We ran r2SCAN+rVV10 on cubic NbIr3(110) deposited on cubic CeO2(110) and found that its shortest distance across is 2.03 Å and its interface dipole is 1.33 eV. When hexagonal Ta2AlC(0001) deposited on cubic BN(110) is calculated with r2SCAN+rVV10, the shortest distance across is 2.10 Å and the interface dipole is -0.155 eV. We ran r2SCAN+rVV10 on cubic ScAl3(111) deposited on cubic CaF2(111) and found that its shortest distance across is 2.11 Å and its interface dipole is 1.36 eV. When cubic Li2Se(111) deposited on SiO2(110) [I-42d] is calculated with r2SCAN+rVV10, the shortest distance across is 1.85 Å.